First-principles data

Compound, Case, Functional, Remark, Screening function (0.8 Å apart), Screening function (0.9 Å apart)
an isolated pair of neutral Ni and Bi atoms, "lowest electronic state found, the interaction energy over the bare nuclei's repulsion", scalar-relativistic r2SCAN, not checked against measurements, 0.0121, 0.00838